harmonic transition-state theory on RPBE//rev-vdW-DF2 predicts that the loss of one H atom from adsorbed HCOOH to the Ru(0001) surface, leaving COOH* and H*, at an oxygen precoverage of 11.8 atoms per nm² (simulation cell of 1.02 nm² in the surface plane) has a base-10 logarithm of the per-site reverse rate constant in s⁻¹ at 300 °C and unit coverages of 5.7 and a log10(reaction probability per collision from the gas) at 300 °C, site blocking by the layer ignored of -18.0.
harmonic transition-state theory on r2SCAN+rVV10//rev-vdW-DF2 predicts that the loss of one I atom from adsorbed MoOI2 to the Mo(110) surface, leaving MoOI* and I*, at an oxygen precoverage of 10.7 atoms per nm² (simulation cell of 1.12 nm² in the surface plane) (remark: the same calculation in rev-vdW-DF2 missed its lab check on clean surfaces' barriers; the layer rearranges into a higher form than its reference, and a lower one may exist; the layer has a lower arrangement that the search missed; the barrier may be too high, as the path starts above the reactants' lowest state; no saddle, and the path may rise further) has a base-10 logarithm of the per-site reverse rate constant in s⁻¹ at 300 °C and unit coverages of -10.3.
harmonic transition-state theory on optB88-vdW//rev-vdW-DF2 gives the reaction SiBrN(CH3)2* → N(CH3)2* + SiBr* on Si-terminated C54-TiSi2(111) (remark: the same calculation in rev-vdW-DF2 missed its lab check on barriers; a lower minimum than the products' lies just after the saddle) a base-10 logarithm of the per-site reverse rate constant in s⁻¹ at 300 °C and unit coverages of 9.5.
harmonic transition-state theory on rev-vdW-DF2 predicts that SiCH2CHCH2* dissociation to CH2CHCH2* and Si* on NiSi(111) with mixed Ni/Si termination (remark: this method missed its lab check on barriers) has a base-10 logarithm of the per-site reverse rate constant in s⁻¹ at 300 °C and unit coverages of 4.3.
harmonic transition-state theory on rev-vdW-DF2 predicts that the reaction Mo((CH3)3CNH)((CH3)3CN)(NH2)* → Mo((CH3)3CNH)((CH3)3CN)(NH)* + H* on Mo/N-terminated β-Mo2N(001) (remark: this method missed its lab check on barriers) has a base-10 logarithm of the per-site reverse rate constant in s⁻¹ at 300 °C and unit coverages of 2.2.
harmonic transition-state theory on optB88-vdW//rev-vdW-DF2 predicts that Si2H6(ads) → 2 SiH3(ads) on TaSi2(10-12) with Si termination (remark: the same calculation in rev-vdW-DF2 missed its lab check on barriers; it probably has a faster way to split; no saddle, as the path falls straight to the products) has a base-10 logarithm of the per-site reverse rate constant in s⁻¹ at 300 °C and unit coverages of 5.0 and a log10 of the probability of reaction per surface impingement from the gas at 300 °C of 0.0.
harmonic transition-state theory on rev-vdW-DF2 gives protonation of adsorbed acac by H2O2* to form Hacac* and OOH* on Rh(111) (Hacac: acetylacetone (enol), acac: acetylacetonate) (remark: this method missed its lab check on barriers; a bond is so stretched that an adsorbate may be little more than its pieces; the path may rise further; only an estimate, as no saddle converged) a base-10 logarithm of the per-site reverse rate constant in s⁻¹ at 300 °C and unit coverages of 11.3.
harmonic transition-state theory on RPBE//rev-vdW-DF2 gives Al(CH3)3(a) + WF6(a) → Al(CH3)3F(a) + WF5(a) on a W(110) surface (remark: a pose with a barely broken bond is lower; no saddle, as the path falls straight to the products; further bonds break past the saddle) a base-10 logarithm of the per-site reverse rate constant in s⁻¹ at 300 °C and unit coverages of 1.2.
harmonic transition-state theory on RPBE//rev-vdW-DF2 predicts that the elementary step CH3CH2CH2CH3* → CH3CH2CH2CH2* + H* on the Al-terminated (110) surface of γ-TiAl (remark: a lower minimum than the products' lies just after the saddle) has a base-10 logarithm of the per-site reverse rate constant in s⁻¹ at 300 °C and unit coverages of 1.6.
harmonic transition-state theory on optB88-vdW//rev-vdW-DF2 gives loss of one F atom from adsorbed SiFI2 to the surface, forming SiI2* and F*, on Si-terminated MoSi2(112) in the tetragonal phase (remark: the same calculation in rev-vdW-DF2 missed its lab check on barriers; a pose with a barely broken bond is lower; only an estimate, as no saddle converged) a base-10 logarithm of the per-site reverse rate constant in s⁻¹ at 300 °C and unit coverages of 5.6.
harmonic transition-state theory on r2SCAN+rVV10//rev-vdW-DF2 predicts that loss of one H atom from adsorbed SiHBr to the surface, forming SiBr* and H*, on Si-terminated WSi2(112) in the tetragonal phase (remark: the same calculation in rev-vdW-DF2 missed its lab check on barriers; the barrier may be too low, as DFT didn't follow the whole path) has a base-10 logarithm of the per-site reverse rate constant in s⁻¹ at 300 °C and unit coverages of 5.6.
harmonic transition-state theory on rev-vdW-DF2 predicts that the elementary step SiI3N(C(CH3)(NCH3))(CH3)* → SiI3* + Me-amd* on the silicon-terminated (111) surface of CoSi2 (Me-amd: N,N'-dimethylacetamidinate) (remark: this method missed its lab check on barriers; only an estimate, as no saddle converged) has a base-10 logarithm of the per-site reverse rate constant in s⁻¹ at 300 °C and unit coverages of -6.8 and a log10 of the probability of reaction per surface impingement from the gas at 300 °C of -6.6.
harmonic transition-state theory on RPBE//rev-vdW-DF2 gives the Al(C2H5)3 + TiI4 → Al(C2H5)3I + TiI3 reaction with all species adsorbed on Al-terminated Al3Ti(110) (remark: only an estimate, as no saddle converged; a reactant or product has no intact minimum) a base-10 logarithm of the per-site reverse rate constant in s⁻¹ at 300 °C and unit coverages of 8.7.
harmonic transition-state theory on RPBE//rev-vdW-DF2 gives the reaction Co(iPr-dad)2* → Co(CH3CH(CH3)NCHCHNC(CH3)CH3)(iPr-dad)* + H* on Al/Co-terminated CoAl(110) (iPr-dad: 1,4-diisopropyl-1,4-diazabutadiene) (remark: the program warned about an electronic state) a base-10 logarithm of the per-site reverse rate constant in s⁻¹ at 300 °C and unit coverages of -6.0 and a log10 of the probability of reaction per surface impingement from the gas at 300 °C of -23.4.
harmonic transition-state theory on optB88-vdW//rev-vdW-DF2 gives the formation of Hhfac* and OH* from hfac* and H2O* on Cu(111) (Hhfac: hexafluoroacetylacetone (enol), hfac: hexafluoroacetylacetonate) (remark: the same calculation in rev-vdW-DF2 missed its lab check on barriers) a base-10 logarithm of the per-site reverse rate constant in s⁻¹ at 300 °C and unit coverages of 10.4.
harmonic transition-state theory on RPBE//rev-vdW-DF2 gives SiCl3CH3(ads) → SiCl2CH3(ads) + Cl(ads) on HfSi(210) (Si termination, b < c < a setting) a base-10 logarithm of the per-site reverse rate constant in s⁻¹ at 300 °C and unit coverages of -4.4 and a log10 of the probability of reaction per surface impingement from the gas at 300 °C of -9.4.
harmonic transition-state theory on RPBE//rev-vdW-DF2 predicts that the reaction CuI* → Cu* + I* on Al-terminated θ-CuAl2(001) (remark: the surface itself rearranges; the saddle has no imaginary mode on a rigid slab) has a base-10 logarithm of the per-site reverse rate constant in s⁻¹ at 300 °C and unit coverages of 11.5.
harmonic transition-state theory on RPBE//rev-vdW-DF2 gives the surface reaction Al(N(CH3)2)2(ads) + RhF6(ads) → Al(N(CH3)2)2F(ads) + RhF5(ads) on Al/Rh-terminated RhAl(110) (remark: the path may rise further; only an estimate, as no saddle converged; further bonds break past the saddle) a base-10 logarithm of the per-site reverse rate constant in s⁻¹ at 300 °C and unit coverages of -22.4.
harmonic transition-state theory on optB88-vdW//rev-vdW-DF2 gives the reaction Nb(CH3)3Cl2* → Nb(CH3)2Cl2* + CH3* on Si-terminated NbSi2(10-12) (remark: the same calculation in rev-vdW-DF2 missed its lab check on barriers; the surface itself rearranges) a base-10 logarithm of the per-site reverse rate constant in s⁻¹ at 300 °C and unit coverages of -2.6.